Calculated properties

Formula & Symmetry & Case & Theory & Remark & Work function [eV] \\
\hline
intermetallic YPt$_2$Al & P6$_3$/mmc & (10$\bar{1}$0) surface, 3.7 Å thick film & DFT-PBEsol & - & 3.6 \\
intermetallic AuBi & Fddd & (010) surface, 9.1 Å thick film & DFT-r2SCAN & - & 4.4 \\
intermetallic CoNi$_2$Al$_2$ & - & film, in (001) orientation,, film thickness ~7 Å, plane indexed on the ordered lattice & TASK & - & 4.1 \\
intermetallic Co$_2$PtNi$_3$ & R$\bar{3}$m & (0001) surface, 6.2 Å thick film & DFT-r2SCAN & - & 4.7 \\
intermetallic Ra$_2$Sn & Fm$\bar{3}$m & (311) surface, 10.2 Å thick film & DFT-HSE06 & doubtful: this k-mesh is coarse for a metal & 2.3 \\
intermetallic RhCu$_3$Ga$_3$ & P6$_3$/m & (0001) surface, 10.3 Å thick film & HISS & - & 4.8 \\
tungsten phosphide WP$_4$ & C2/c & (001) surface, 8.1 Å thick film & DFT-PBEsol & - & 5.0 \\
intermetallic Y$_3$IrNi$_2$Al$_3$ & P$\bar{6}$2m & (10$\bar{1}$0) surface, 6.0 Å thick film & BLYP & - & 2.1 \\
Hf$_2$CSe MAX phase & - & (11$\bar{2}$0) surface, 5.1 Å thick film & HSEsol & - & 3.7 \\
PtTe & P63/mmc & (10-10) surface, 7.3 Å film & DFT-r2SCAN & - & 4.7 \\
intermetallic Sr$_5$Ca & Pmmn & (010) surface, 18.7 Å thick film & HISS & - & 2.6 \\
intermetallic Y$_2$Pt$_4$InGa & P$\bar{3}$m1 & (10$\bar{1}$0) surface, 3.8 Å thick film & DFT-r2SCAN & - & 3.7 \\
strontium iron gold oxide Sr$_2$FeAuO$_6$ & R$\bar{3}$ & (11$\bar{2}$0) surface, 8.4 Å thick film & HSEsol & not the ground state; doubtful: this k-mesh is coarse for a metal & 5.9 \\
intermetallic Mg$_2$Sc$_3$Ni$_2$ & Cmmm & (110) surface, 10.8 Å thick film & DFT-HSE06 & doubtful & 3.6 \\
intermetallic Sc$_2$PdGa$_3$ & P6$_3$/mmc & (10$\bar{1}$0) surface, 9.1 Å thick film & SOGGA & - & 3.4 \\
intermetallic Ir$_5$Rh$_4$ & Immm & (001) surface, 11.4 Å thick film & DFT-r2SCAN & - & 5.5 \\
intermetallic Nb$_5$WMo$_4$ & P4/mmm & (101) surface, 12.5 Å thick film & BEEF-vdW & - & 3.8 \\
Pt3Au2Cu4 & C2/m & (100) surface, 8.0 Å film & DFT-r2SCAN & - & 4.9 \\
intermetallic Rh$_3$CuGa$_4$ & I4/mmm & (100) surface, 8.0 Å thick film & DFT-HSE06 & - & 4.7 \\
yttrium iridium oxide YIr$_2$O$_6$ & - & film, in (11$\bar{2}$0) orientation,, film thickness ~10 Å, plane indexed on the ordered lattice, S replacing the outermost O atoms & DFT-r2SCAN & - & 5.7 \\
iron cobalt nitride Fe$_6$Co$_2$N & I4/mmm & (101) surface, 8.2 Å thick film & DFT-PBEsol & - & 4.9 \\
intermetallic V$_3$Mn & Fm$\bar{3}$m & (110) surface, 8.2 Å thick film & BLYP & - & 3.8 \\
intermetallic Sc$_3$Pt$_2$Sn$_3$ & P$\bar{6}$2m & (10$\bar{1}$0) surface, 12.8 Å thick film & DFT-r2SCAN & - & 3.9 \\
intermetallic Sc$_5$ZrIn$_4$ & P4/mmm & (110) surface, 4.6 Å thick film & vdW-DF3-opt1 & - & 3.8 \\